Simulation summary

Ba$_{2}$Bi$_{3}$ [Immm] (r2SCAN structure, axes a < b < c) was studied in r2SCAN meta-GGA (remark: without dispersion, so weakly bound layers or chains may lie too far apart), where its ballistic-limit conductance per cross-sectional area, current crossing the (111) plane equals 0.288 ×10¹⁵ S/m².

La$_{3}$MgBi$_{5}$ [P6$_{3}$/mcm] (r2SCAN structure) was studied in LAK (remark: without dispersion, so weakly bound layers or chains may lie too far apart), where its ballistic-limit conductance per cross-sectional area, current crossing the (0001) plane equals 0.280 ×10¹⁵ S/m², its ballistic-limit conductance per cross-sectional area, current crossing the (10$\bar{1}$0) plane equals 0.207 ×10¹⁵ S/m², its ballistic-limit conductance per cross-sectional area, current crossing the (11$\bar{2}$0) plane equals 0.210 ×10¹⁵ S/m² and its ballistic-limit conductance per cross-sectional area, current crossing the (10$\bar{1}$1) plane equals 0.274 ×10¹⁵ S/m².

A15 Zr$_{3}$Au (r2SCAN structure) was studied in r2SCAN with spin–orbit coupling, where its ballistic-limit conductance per cross-sectional area, current crossing the (001) plane equals 0.486 ×10¹⁵ S/m², its ballistic-limit conductance per cross-sectional area, current crossing the (110) plane equals 0.522 ×10¹⁵ S/m² and its ballistic-limit conductance per cross-sectional area, current crossing the (111) plane equals 0.538 ×10¹⁵ S/m².

Within HSE06 hybrid DFT, Hf4Al3 [P6/mmm] (r2SCAN structure) is found to have a ballistic-limit conductance per cross-sectional area, current crossing the (0001) plane of 0.467 ×10¹⁵ S/m², a ballistic-limit conductance per cross-sectional area, current crossing the (10$\bar{1}$0) plane of 0.196 ×10¹⁵ S/m², a ballistic-limit conductance per cross-sectional area, current crossing the (11$\bar{2}$0) plane of 0.200 ×10¹⁵ S/m² and a ballistic-limit conductance per cross-sectional area, current crossing the (10$\bar{1}$1) plane of 0.359 ×10¹⁵ S/m².

Within DFT (PBEsol), Pt2Al [Pmma] (r2SCAN structure, axes b < c < a) is found to have a ballistic-limit conductance per cross-sectional area, current crossing the (111) plane of 0.148 ×10¹⁵ S/m².

Within r2SCAN meta-GGA, Al2Ti [Cmmm] (with the a axis shorter than b) (remark: not checked against measurements) is found to have a ballistic-limit conductance per cross-sectional area, current crossing the (111) plane of 0.418 ×10¹⁵ S/m² and a ⟨G/A⟩ in the ballistic limit, averaged over all plane normals of 0.400 ×10¹⁵ S/m².

Within r2SCAN meta-GGA, CaRhIn$_{4}$ [Pmma] (r2SCAN structure, axes b < c < a) is found to have a ballistic-limit conductance per cross-sectional area, current crossing the (001) plane of 0.214 ×10¹⁵ S/m², a ballistic-limit conductance per cross-sectional area, current crossing the (100) plane of 0.208 ×10¹⁵ S/m², a ballistic-limit conductance per cross-sectional area, current crossing the (010) plane of 0.318 ×10¹⁵ S/m², a ballistic-limit conductance per cross-sectional area, current crossing the (110) plane of 0.300 ×10¹⁵ S/m², a ballistic-limit conductance per cross-sectional area, current crossing the (101) plane of 0.223 ×10¹⁵ S/m² and a ballistic-limit conductance per cross-sectional area, current crossing the (011) plane of 0.306 ×10¹⁵ S/m².

Within r2SCAN meta-GGA, cubic perovskite CaNiH$_{3}$ (r2SCAN structure) is found to have a ballistic-limit conductance per cross-sectional area, current crossing the (001) plane of 0.447 ×10¹⁵ S/m², a ballistic-limit conductance per cross-sectional area, current crossing the (110) plane of 0.560 ×10¹⁵ S/m² and a ballistic-limit conductance per cross-sectional area, current crossing the (111) plane of 0.614 ×10¹⁵ S/m².

Within DFT (PBEsol), IrCuB [Fdd2] (r2SCAN structure, axes c < a < b) is found to have a ballistic-limit conductance per cross-sectional area, current crossing the (001) plane of 0.224 ×10¹⁵ S/m², a ballistic-limit conductance per cross-sectional area, current crossing the (100) plane of 0.175 ×10¹⁵ S/m², a ballistic-limit conductance per cross-sectional area, current crossing the (010) plane of 0.201 ×10¹⁵ S/m², a ballistic-limit conductance per cross-sectional area, current crossing the (110) plane of 0.200 ×10¹⁵ S/m², a ballistic-limit conductance per cross-sectional area, current crossing the (101) plane of 0.215 ×10¹⁵ S/m² and a ballistic-limit conductance per cross-sectional area, current crossing the (011) plane of 0.225 ×10¹⁵ S/m².

Pt5ZnAs [P4/mmm] (r2SCAN structure) was studied in r2SCAN meta-GGA, where its ballistic-limit conductance per cross-sectional area, current crossing the (001) plane equals 0.485 ×10¹⁵ S/m², its ballistic-limit conductance per cross-sectional area, current crossing the (100) plane equals 0.497 ×10¹⁵ S/m², its ballistic-limit conductance per cross-sectional area, current crossing the (110) plane equals 0.509 ×10¹⁵ S/m², its ballistic-limit conductance per cross-sectional area, current crossing the (101) plane equals 0.505 ×10¹⁵ S/m² and its ballistic-limit conductance per cross-sectional area, current crossing the (111) plane equals 0.511 ×10¹⁵ S/m².

Within LAK, ZrTi2O [Cmmm] (r2SCAN structure, axes c < a < b) is found to have a ballistic-limit conductance per cross-sectional area, current crossing the (001) plane of 0.359 ×10¹⁵ S/m², a ballistic-limit conductance per cross-sectional area, current crossing the (100) plane of 0.588 ×10¹⁵ S/m², a ballistic-limit conductance per cross-sectional area, current crossing the (010) plane of 0.507 ×10¹⁵ S/m², a ballistic-limit conductance per cross-sectional area, current crossing the (110) plane of 0.570 ×10¹⁵ S/m², a ballistic-limit conductance per cross-sectional area, current crossing the (101) plane of 0.465 ×10¹⁵ S/m² and a ballistic-limit conductance per cross-sectional area, current crossing the (011) plane of 0.394 ×10¹⁵ S/m².

CaPdAl [Pbcm] (r2SCAN structure, axes c < a < b) was studied in r2SCAN meta-GGA, where its ballistic-limit conductance per cross-sectional area, current crossing the (001) plane equals 0.365 ×10¹⁵ S/m², its ballistic-limit conductance per cross-sectional area, current crossing the (100) plane equals 0.207 ×10¹⁵ S/m², its ballistic-limit conductance per cross-sectional area, current crossing the (010) plane equals 0.467 ×10¹⁵ S/m², its ballistic-limit conductance per cross-sectional area, current crossing the (110) plane equals 0.341 ×10¹⁵ S/m², its ballistic-limit conductance per cross-sectional area, current crossing the (101) plane equals 0.298 ×10¹⁵ S/m² and its ballistic-limit conductance per cross-sectional area, current crossing the (011) plane equals 0.393 ×10¹⁵ S/m².

Sc3RhC4 [Immm] (r2SCAN structure, axes a < b < c) was studied in r2SCAN meta-GGA (remark: the lattice has imaginary phonons at 295 K in one or more functionals), where its ballistic-limit conductance per cross-sectional area, current crossing the (001) plane equals 0.119 ×10¹⁵ S/m², its ballistic-limit conductance per cross-sectional area, current crossing the (100) plane equals 0.490 ×10¹⁵ S/m², its ballistic-limit conductance per cross-sectional area, current crossing the (010) plane equals 0.544 ×10¹⁵ S/m², its ballistic-limit conductance per cross-sectional area, current crossing the (110) plane equals 0.498 ×10¹⁵ S/m², its ballistic-limit conductance per cross-sectional area, current crossing the (101) plane equals 0.474 ×10¹⁵ S/m² and its ballistic-limit conductance per cross-sectional area, current crossing the (011) plane equals 0.518 ×10¹⁵ S/m².

Ca2MgPd2 [Immm] (r2SCAN structure, axes a < b < c) was studied in LAK, where its ballistic-limit conductance per cross-sectional area, current crossing the (111) plane equals 0.555 ×10¹⁵ S/m².

Within DFT (PBEsol), TaBe3 [R-3m] (r2SCAN structure) is found to have a ballistic-limit conductance per cross-sectional area, current crossing the (0001) plane of 0.364 ×10¹⁵ S/m², a ballistic-limit conductance per cross-sectional area, current crossing the (10$\bar{1}$0) plane of 0.417 ×10¹⁵ S/m², a ballistic-limit conductance per cross-sectional area, current crossing the (11$\bar{2}$0) plane of 0.412 ×10¹⁵ S/m² and a ballistic-limit conductance per cross-sectional area, current crossing the (10$\bar{1}$1) plane of 0.416 ×10¹⁵ S/m².

Within HSE06 hybrid DFT, C54 TiGe$_{2}$ [Fddd] (r2SCAN structure, axes a < b < c) is found to have a ballistic-limit conductance per cross-sectional area, current crossing the (111) plane of 0.523 ×10¹⁵ S/m².